{"compound": "N_O with added H near the a-Al2O3/a-InGa3Zn2O8 interface", "system": "6.3 Å into the amorphous InGa3Zn2O8 from interface 1", "method": "HISS", "remark": "one site in one model; the glass itself may hold the carrier; the passivant doesn't stay bonded at the defect; includes a wider rearrangement of the stack; an unsure charge correction; the same calculation in HSE06 missed its lab check", "transition level above valence band of amorphous InGa3Zn2O8 (+5/+4) [eV]": 3.24, "transition level above valence band of amorphous InGa3Zn2O8 (+5/0) [eV]": 3.25, "transition level above valence band of amorphous InGa3Zn2O8 (+4/0) [eV]": 3.25}
{"compound": "interstitial O near the interface of amorphous HfO2 on amorphous InGa3Zn2O8", "system": "0.3 Å into the amorphous InGa3Zn2O8 from interface 1, bonded to 1 O + 2 Zn at charge +1, bonded to 2 Hf + 2 Zn at charge -2", "method": "DFT-HSE06", "remark": "one site in one model; a metastable level; includes a wider rearrangement of the stack; this method missed its lab check", "transition level above valence band of amorphous InGa3Zn2O8 (-1/-2) [eV]": 1.53, "transition level below conduction band of amorphous InGa3Zn2O8 (-1/-2) [eV]": 1.33, "transition level above valence band of amorphous HfO2 (-1/-2) [eV]": 0.98, "transition level below conduction band of amorphous HfO2 (-1/-2) [eV]": 4.57}